monoclinic HfO2 in P21/c, Co on Hf's site, charge -1, spin 2, about C1 symmetry, nucleus: O with 1 Co at 1.92 Å and 2 Hf at 2.04 to 2.12 Å, 1.92 Å from the atom with the most spin by PBEsol on HSE06 geometries => ¹⁷O isotropic hyperfine coupling constant -17.4 MHz, ¹⁷O anisotropic hfi parameter (A∥ − a)/2 -3.90 MHz, nuclear quadrupole coupling constant of ¹⁷O -2.03 MHz, atomic spin population (Voronoi partitioning) 0.216 electrons
alpha-quartz silicon dioxide, hydrogen–arsenic defect pair (H$_{\mathrm{i}}$–As$_{\mathrm{Si}}$), charge +1, spin 1/2, about C1 symmetry, nucleus: O with 2 Si at 1.60 to 1.61 Å, 4.13 Å from the atom with the most spin by r2SCAN on HSE06 geometries (remark: this charge is never the stable one; in a test radical the isotropic part was over 25% off the all-electron value) => ¹⁷O isotropic hyperfine coupling constant -6.17 MHz, ¹⁷O anisotropic hfi parameter (A∥ − a)/2 -2.88 MHz
sapphire (aluminium oxide), aluminum-site tin, charge 0, spin 1/2, about C3 symmetry, nucleus: O with 4 Al at 1.82 to 2.00 Å, 4.21 Å from the atom with the most spin, mean of 3 alike by DD-PBE0 on HSE06 geometries (remark: this charge is never the stable one) => ¹⁷O isotropic hyperfine coupling constant -6.89 MHz, ¹⁷O anisotropic hfi parameter (A∥ − a)/2 -0.88 MHz, atomic spin population (Voronoi partitioning) 0.005 electrons
monoclinic HZO (HfZrO$_4$) in No. 7, interstitial oxygen, polar orthorhombic phase, Hf and Zr in alternate (001) planes, charge +1, spin 1/2, about C1 symmetry, nucleus: O with 1 O at 1.31 Å, 1 Hf at 2.14 Å and 1 Zr at 2.21 Å, part of the defect and with the most spin by DD-PBE0 on HSE06 geometries (remark: this charge is never the stable one) => ¹⁷O isotropic hyperfine coupling constant -38.9 MHz, ¹⁷O anisotropic hfi parameter (A∥ − a)/2 -87.6 MHz, atomic spin population (Voronoi partitioning) 0.482 electrons
monoclinic IGZO (InGaZnO$_4$) in No. 10, vacancy–vacancy defect pair (V$_{\mathrm{Zn}}$–V$_{\mathrm{O}}$), Ga and Zn ordered in rows, charge +1, spin 1/2, on the O site with 2 Ga and 2 Zn at a mean 1.99 Å, about C1 symmetry, nucleus: O with 3 In at 2.21 to 2.22 Å, with the most spin by hybrid DFT (HSE06) => ¹⁷O isotropic hyperfine coupling constant -49.1 MHz, ¹⁷O anisotropic hfi parameter (A∥ − a)/2 -121 MHz, nuclear quadrupole coupling constant of ¹⁷O -13.6 MHz, asymmetry of the EFG tensor 0.02, atomic spin population (Voronoi partitioning) 0.824 electrons, integrated s spin density inside the atomic PAW sphere 0.012 electrons
beta-gallia in No. 12, gallium vacancy, charge -1, spin 1, on the Ga site with 4 O at a mean 1.84 Å, about C2h symmetry, nucleus: O with 2 Ga at 1.97 to 1.98 Å, with the most spin, mean of 2 alike by r2SCAN on HSE06 geometries (remark: in a test radical the isotropic part was over 25% off the all-electron value) => ¹⁷O isotropic hyperfine coupling constant -51.1 MHz, ¹⁷O anisotropic hfi parameter (A∥ − a)/2 -65.2 MHz